DFT results

* ferroelectric LiNbO3 (R3c), (11-20) surface, 10.4 Å film: PBE valence band maximum below the vacuum level 6.69 eV
* CdHgSe2(11-20) (P3m1), 8.8 Å film: LDA valence band maximum below the vacuum level 5.88 eV